Formula; Space group; Functional; per-atom electron population of the occupied Y(4d) states; Occupied Y 4d band centre relative to EF [eV]; per-atom electron population of the occupied Ni(3d) states; Occupied Ni 3d band centre relative to EF [eV]; per-atom electron population of the occupied Pt(5d) states; Occupied Pt 5d band centre relative to EF [eV]
Ga1 Ni2 Pt5 Y2; #127; r²SCAN; 2.1; -3.34; 8.9; -1.71; 9.0; -3.50